Computed values

- hydrogenated amorphous silicon carbonitride (a-SiCN:H, 39 at.% H, Si36N22C28H54 cell), reaction Si-H + H2O → Si-OH + H2 of one molecule with one Si-H bond, attack at Si with 1 H, 1 N and 2 C nearest neighbors, breaking a typical 1.49 Å bond to H, itself attached to 1 Si: r²SCAN on r²SCAN+rVV10 geometries (remark: not checked against measurements; the glass is a bond-switching model) energy of the pre-reaction complex relative to the gas-phase molecule and the bare glass -0.48 eV